DFT results

Compound & Space group & Case & Functional & Remark & Result \\
\hline
single adsorbed ruthenium atom on (110)-oriented tungsten strained 3% in biaxial tension & - & - & transition-state theory on r2SCAN+rVV10 & not checked against measurements & k$_{hop}$ per path along the easiest direction (T = 25 °C) 0.0049 s⁻¹; k$_{hop}$ per path along the easiest direction (T = 100 °C) 4.0 s⁻¹; k$_{hop}$ per path along the easiest direction (T = 250 °C) 8400 s⁻¹; k$_{hop}$ per path along the easiest direction (T = 400 °C) 580000 s⁻¹ \\
isolated slab with 6 metal-atom layers built from bulk ferroelectric Pca21 ZrO$_2$ in the (001) orientation & - & polar axis c, with 4 H2O taken up on each face per 27 Å² cell, faces named by its polarization as cut & r2SCAN+rVV10 & not checked against measurements; the film left that phase as it relaxed, and what it became depends on the search & average nearest-neighbour bond length in cation plane 1 starting from the polarisation's positive face 2.137 Å; average nearest-neighbour bond length in cation plane 2 starting from the polarisation's positive face 2.130 Å; average nearest-neighbour bond length in cation plane 3 starting from the polarisation's positive face 2.128 Å; average nearest-neighbour bond length in cation plane 4 starting from the polarisation's positive face 2.128 Å; average nearest-neighbour bond length in cation plane 5 starting from the polarisation's positive face 2.130 Å; average nearest-neighbour bond length in cation plane 6 starting from the polarisation's positive face 2.133 Å \\
TaN & P$\bar{6}$m2, #187 & vacancy-mediated Mo diffusion, on Ta's site, paired with a vacancy of Ta, rich limits set by the pure elements or spontaneous vacancies, ignoring other compounds & PBEsol on r2SCAN geometries & the same calculation in r2SCAN missed its lab check; diffusion in real samples may be far faster & activation energy for diffusion including vacancy formation in the tantalum-rich limit 7.22 eV; activation energy for diffusion including vacancy formation in the nitrogen-rich limit 4.55 eV \\
neutral Cu atom interacting with a neutral La atom in vacuum & - & lowest electronic state found, the interaction energy over the bare nuclei's repulsion & scalar-relativistic r2SCAN & not checked against measurements; r2SCAN's free La atom has a configuration that isn't the lowest in CCSD(T) & screening function of the repulsive pair potential at 1 Å 0.00638; screening function of the repulsive pair potential at 1.1 Å 0.00431; screening function of the repulsive pair potential at 1.2 Å 0.00294; screening function of the repulsive pair potential at 1.3 Å 0.00200; screening function of the repulsive pair potential at 1.4 Å 0.00134; screening function of the repulsive pair potential at 1.5 Å 0.000866 \\
near-interface Si dangling bond backed by three C, SiO$_2$ on 4H-SiC(11$\bar{2}$0) & - & 0.8 Å into the 4H-SiC from interface 2, total charge +1, reaction: Si-H + H in a bond of the channel → bare Si + H2 & HSE06 + transition-state theory with a kT/h prefactor & one path at one site in one model; an end point may not be fully relaxed; a higher saddle may be missing; more than one step, with one saddle converged; this method missed its lab check & log10 of the backward rate constant in s⁻¹, including ZPE correction, at 125 °C -1.6; log10 of the backward rate constant in s⁻¹, including ZPE correction, at 400 °C 4.5 \\
surface step IrF$_6$* + Si* → IrF$_5$* + SiF* on the (211) face of iridium & - & - & RPBE//rev-vdW-DF2 & this method puts whole depositions too far uphill & surface reaction energy ΔE, each adsorbate in its own cell -2.37 eV \\
H$_2$O adsorption complex on clean Co(0001) & - & coverage 1.19 per nm², intact & rev-vdW-DF2 & the same calculation in r2SCAN+rVV10 missed its lab check & energy of adsorption, negative when adsorption is favorable -0.43 eV \\
the reaction MoCp2* + H* → Mo(Cp)* + CpH* on Mo(321) & - & - & RPBE//rev-vdW-DF2 & the saddle is only one stage's, and another may be higher; the barrier may be far too high, as the path may not begin at the reactant's lowest pose; DFT didn't follow the whole path; the saddle is mainly another motion than the bond's breaking & transition-state energy relative to the separately adsorbed reactants 1.41 eV \\